Computed values

Calculations on ordered GaSe₀.₇₅S₀.₂₅ (P6₃mc, #186) (uniaxially strained by -2.4% along [1-100]) with r²SCAN+D3(BJ) yield a lattice constant a of 3.651 Å, a D_calc of 4.859 g/cc, a mean nearest-neighbor separation of 2.405 Å, a shortest Se–neighbor distance in the first coordination shell of 2.425 Å, a first-shell Se bond distance (max.) of 2.440 Å and a mean ε_trans of 0.510 %.